1. hafnium zirconate (HfZrO4) [Pc], complex of a missing O atom and a missing Zr atom, O site, CN = 1 Hf + 2 Zr, ⟨d⟩ = 2.11 Å, M = 1 μB (q = +1) and 0 μB (q = 0), metastable geometry for q = +1: DD-r2SCAN + one-dimensional multiphonon theory with HSE06 coupling (remark: the carrier changes its orbital on the way; the host also self-traps holes; from an extrapolated curve; other routes probably dominate; such values missed their lab check badly, and real capture can be far faster) direct MPE hole capture cross section at room temperature (initial charge 0) 8.1e-18 cm²
2. monoclinic gallium sesquioxide, O-site Se, 3-coordinate O site, mean O–Ga bond length 1.91 Å, spin-only moments 0 μB (charge +2) and 1 μB (charge +1): DD-r2SCAN + one-dimensional multiphonon theory with HSE06 coupling (remark: a lower electronic state was found; one charge is never the lowest (negative U); one vibration describes it poorly; from an extrapolated curve; other routes probably dominate; such values missed their lab check badly, and real capture can be far faster) direct multiphonon electron capture cross-section at room temperature, charge state +2 1.4e-15 cm²
3. corundum (aluminum(III) oxide), Al-site Hg, spin state with total moment 1 μB for defect charge -2 and 0 μB for defect charge -3: HSE06 + one-dimensional multiphonon theory (remark: such values missed their lab check badly, and real capture can be far faster) direct multiphonon electron capture cross-section at room temperature, charge state -2 3.2e-18 cm², direct multiphonon electron capture cross-section at 150 K, charge state -2 1.8e-19 cm², direct multiphonon electron capture cross-section at 450 K, charge state -2 1.4e-17 cm², direct multiphonon electron capture coefficient at room temperature for the defect in charge state -2 6.1e-11 cm³/s, thermal activation energy of σn near 300 K, electron capture at q = -2 0.10 eV
4. A-type lanthanum sesquioxide, O-site C, total spin moment of 1 μB in the +5 charge state and 0 μB in the +4 charge state, with a metastable structure in the +4 charge state: DD-r2SCAN + one-dimensional multiphonon theory with HSE06 coupling (remark: one charge is never the lowest (negative U); an unsure charge correction; other routes probably dominate; such values missed their lab check badly, and real capture can be far faster) direct multiphonon electron capture cross-section at room temperature, charge state +5 2.8e-19 cm²
5. rutile tin(IV) oxide [P42/mnm], Sn-site Ti, spin state with total moment 1 μB for defect charge +1 and 0 μB for defect charge 0: DD-r2SCAN + one-dimensional multiphonon theory with HSE06 coupling (remark: from an extrapolated curve; near or past the s-wave limit, so it only shows fast capture; such values missed their lab check badly, and real capture can be far faster) direct MPE hole capture cross section at room temperature (initial charge 0) 4.2e-14 cm²
6. diamond cubic elemental silicon [Fd-3m], complex of Ge on a lattice site and S on a lattice site, spin state with total moment 1 μB for defect charge +1 and 0 μB for defect charge 0: HISS + one-dimensional multiphonon theory with HSE06 coupling (remark: other routes probably dominate; such values missed their lab check badly, and real capture can be far faster) direct multiphonon electron capture cross-section at room temperature, charge state +1 6.7e-15 cm²
7. wurtzite aluminium nitride [P63mc], complex of Al-site Zn and a missing Al atom, spin state with total moment 3 μB for defect charge +1 and 2 μB for defect charge 0: HISS + one-dimensional multiphonon theory with HSE06 coupling (remark: the same atoms are lower as another defect; the spin is unsure; may be a broken-symmetry spin state; from an extrapolated curve; near or past the s-wave limit, so it only shows fast capture; such values missed their lab check badly, and real capture can be far faster) direct MPE hole capture cross section at room temperature (initial charge 0) 8.5e-14 cm²
8. rutile TiO2 [P42/mnm], Re on Ti's site, net spin 1 μB at charge +2 and 2 μB at charge +1, in a metastable form at charge +1: r2SCAN + one-dimensional multiphonon theory with HSE06 coupling (remark: depends on the cell's size; from an extrapolated curve; other routes probably dominate; depends on where the coupling is taken; such values missed their lab check badly, and real capture can be far faster) direct multiphonon electron capture cross-section at room temperature, charge state +2 2e-18 cm²
9. 4H-SiC [P63mc], Cl on C's site next to vanadium (V, which isn't a vacancy) on Si's site, on the hexagonal site of C and the hexagonal site of Si, net spin 2 μB at charge 0 and 3 μB at charge -1, in a metastable form at charge 0: DD-r2SCAN + one-dimensional multiphonon theory with HSE06 coupling (remark: the spin is unsure; depends on the cell's size; from an extrapolated curve; such values missed their lab check badly, and real capture can be far faster) direct multiphonon electron capture cross-section at room temperature, charge state 0 2.2e-14 cm²
10. indium gallium zinc oxide (InGaZnO4) [P2/m], complex of a native O interstitial and a native O interstitial, ordered-cation model, N↑ − N↓ equivalent to 1 μB at q = +1 and 0 μB at q = 0: HISS + one-dimensional multiphonon theory with HSE06 coupling (remark: one charge is never the lowest (negative U); the pair isn't bound at some charges; one vibration describes it poorly; the carrier changes its orbital on the way; other routes probably dominate; such values missed their lab check badly, and real capture can be far faster) direct multiphonon electron capture cross-section at room temperature, charge state +1 1.6e-18 cm²
11. monoclinic hafnium(IV) oxide [P21/c], complex of Hf-site Lu and Hf-site Lu, total spin moment of 1 μB in the -1 charge state and 0 μB in the -2 charge state, with a metastable structure in the -2 charge state: r2SCAN + one-dimensional multiphonon theory with HSE06 coupling (remark: one charge is never the lowest (negative U); the pair isn't bound at some charges; the host also self-traps holes; from an extrapolated curve; near or past the s-wave limit, so it only shows fast capture; such values missed their lab check badly, and real capture can be far faster) direct MPE hole capture cross section at room temperature (initial charge -2) 1.5e-12 cm²
12. wurtzite gallium mononitride, complex of Ga-site Cd and Ga-site Mg, spin state with total moment 1 μB for defect charge -1 and 0 μB for defect charge -2: DD-r2SCAN + one-dimensional multiphonon theory with HSE06 coupling (remark: the pair isn't bound at some charges; from an extrapolated curve; other routes probably dominate; such values missed their lab check badly, and real capture can be far faster) direct MPE hole capture cross section at room temperature (initial charge -2) 1.7e-18 cm²